With r²SCAN, we obtain for Cu2TlAlS4 (space group I-4) a mean electron mass of 0.11 m_e.
With LDA, we obtain for Ca₆Mg₂N (space group Fm-3m, no. 225) a volume of 28.3 Å³/atom.
With r²SCAN, we obtain for Heusler ScNi₂In a volume of 15.0 Å³/atom.
With HSE, we obtain for Au5Sn (space group R32) (at 15 GPa) a density of states within about 0.2 eV of the Fermi level of 0.190 states/eV per atom.
Calculations on Cs₂SeCl₄Br₂ (space group I4/mmm, no. 139) with HSE yield an elastic constant C13 of 5.94 GPa, an elastic constant C33 of 13.23 GPa, an elastic constant C44 of 5.52 GPa, a Poisson's ratio (Hill average) of 0.261, a longitudinal speed of sound in a polycrystal of 2.129 km/s and a transverse speed of sound in a polycrystal of 1.211 km/s.
With vdW-DF3-opt2, we obtain for CaAl₂S₄ (space group R-3m, no. 166) a volume of 22.2 Å³/atom.
Calculations on In₄GaPAs₄ (space group R3m, no. 160) (+1.5% biaxial strain parallel to (0001)) with PET-OMat-S (machine-learned potential) yield a lowest optical phonon at the zone centre (negative if imaginary) of 33.57 cm⁻¹.
With HSE, we obtain for Na₂SrGeCl₆ (space group R3, no. 146) a theoretical band gap of 5.11 eV.
Calculations on SrCa₃Zn₂ (space group P4mm, no. 99) with PET-OMat-S (machine-learned potential) (remark: without LO-TO splitting) yield a top optical phonon of 163 cm-1.
With LDA, we obtain for Ag₂ZnSiSSe₃ (space group Cm, no. 8) (-1.6% biaxial strain parallel to (100)) a theoretical smallest direct gap of 0.565 eV.
Calculations on SrCoSi (space group P4/nmm, no. 129) with PET-OMat-S (machine-learned potential) yield a volume of 23.1 Å³/atom.
With MACE-MPA-0 (machine-learned potential), we obtain for W₄Mo₃ (space group R3m, no. 160) an elastic constant C44 of 151.2 GPa, a Poisson's ratio (Hill average) of 0.323, a longitudinal speed of sound in a polycrystal of 5.867 km/s, a transverse speed of sound in a polycrystal of 2.998 km/s and an elastic Debye temperature of 397.9 K.
Calculations on K2Li2HfTe4 (space group C222) with r²SCAN yield a static permittivity of 10.3.
With r2SCAN+SOC, we obtain for Lu₃ScB₈ (space group P6/mmm, no. 191) an energy of formation of -0.81 eV/atom.
Calculations on Mg3ZnO4 (space group P3m1) (+1.5% biaxial strain in the (0001) plane) with rigid-ion Morse (force field) yield a volume of 12.2 Å³/atom.
With r2SCAN+D3(BJ)-ATM, we obtain for Ca₂ScTaO₆ (space group Fm-3m, no. 225) a theoretical band gap of 3.75 eV.